Simulation summary

formula	space group	method	result
KMnCl<sub>3</sub>	Pnma	r²SCAN+U shifted to the HSE06 gap	RI at 589 nm (along a) 1.75; refractive index for 589 nm light polarised parallel to the b-axis 1.76; refractive index along the c axis at 589 nm 1.75
TaCuAg2Te4	P-42m	r²SCAN+rVV10 shifted to the HSE06 gap	ordinary refractive index at 589 nm 3.29; refractive index along the c axis at 589 nm 3.56